{"formula": "GeSi₁₁C₁₂", "sg": "#26", "xc": "r²SCAN+rVV10", "enthalpy of formation [eV per atom]": -0.26}